Compound  Space group  Case  Method  Remark  Result
NbAlC  P4/nmm  neutral Al vacancy, 48-atom cell, from the pure elements  r2SCAN+D3(BJ)-ATM  -  ΔEf 0.40 eV
CsAgS3  No. 15  -  PBEsol+D3  -  average electron effective mass 0.46 m_0
BaTiS4  C2/c  (001) surface, 8.3 Å film  HSE06  -  calculated band gap Eg 2.35 eV
Pd5CuAl6  P2/m  neutral H interstitial, 24-atom cell  HSE06  -  density of states within about 0.4 eV of the Fermi energy 0.200 states/eV per atom
Sc3GeS2  No. 164  Ta at the Sc position (TaSc) (next to 6 S), 16.7% Ta doping  OFR2  -  density of states within about 0.4 eV of the Fermi energy 0.454 states/eV per atom
SrMgHfPt2  I-4m2  (100) surface, 8.7 Å film  HSE06  doubtful: it includes the strain energy of another functional's geometry  E_surf 1.16 J/m2
(010)-oriented Sc2MnFeCGe2 surface  No. 8  3.7 Å thick film  PBEsol  -  density of states within about 0.2 eV of the Fermi energy 0.698 states/eV per atom; spin polarization near EF -5.42 %; maximum spin magnetic moment on a single atom 1.554 μB
AuI  No. 12  sheet, number of layers: 2  rVV10  doubtful  average electron effective mass 1.25 m_0
Ga2Al3N3P2  No. 160  Si at the P position (SiP) (next to 1 Al and 3 Ga), 1 out of 8  LDA  doubtful: it includes the strain energy of another functional's geometry  substitution energy 1.42 eV
Ag2Nb3Se6Te  Amm2  (010) surface, 10.2 Å film  r2SCAN  -  E_surf 0.79 J/m2
Sc2PSe  No. 59  -  HSE06  -  density of states within about 0.4 eV of the Fermi energy 0.293 states/eV per atom
(001)-oriented PdAg2 surface  No. 62  9.1 Å thick film  GAM  doubtful: it includes the strain energy of another functional's geometry  E_surf 0.73 J/m2
andalusite (Al2SiO5)  -  Cu at the Si position (CuSi), 1 out of 4  r2SCAN+D4  -  substitution energy 10.24 eV
Ca2V2O7  C2/m  (110) surface, 11.2 Å film  HISS  -  ionization energy 8.51 eV
SrBiNO5  P1  -  DD-r2SCANH  -  calculated widest DOS gap near the Fermi level EF 4.833 eV; calculated gap between the highest occupied and lowest unoccupied levels 4.833 eV
Y2Ru3CoSi4  No. 115  Fe at the Co position (FeCo), 1 out of 4  r2SCAN  -  density of states within about 0.4 eV of the Fermi energy 0.471 states/eV per atom